compound	system	method	ZPVE [eV]
gaseous iPrCpH⁺	doublet, cation of: 1-isopropylcyclopentadiene	ωB97X-D3(BJ)	4.857
gaseous CH2Br	name: bromomethyl radical	ωB97X-D3(BJ)	0.610
gaseous AuCl2⁻	singlet, anion of: gold dichloride	ωB97X-D3(BJ)	0.054
gaseous SiMe(vinyl)⁺	doublet, cation of: methyl(vinyl)silicon	ωB97X-D3(BJ)	2.141
gaseous In(tBu)2⁺	singlet, cation of: bis(tert-butyl)indium	ωB97X-D3(BJ)	6.609
gaseous AlCl3	name: aluminium trichloride	ωB97X-D3(BJ)	0.134
gaseous Mo(CO)5(N2)⁺	doublet, cation of: pentacarbonyl(dinitrogen)molybdenum	ωB97X-D3(BJ)	1.319
gaseous ZrF4(thf)⁺	doublet, in loosely held pieces, cation of: tetrafluoro(tetrahydrofuran)zirconium	ωB97X-D3(BJ)	3.361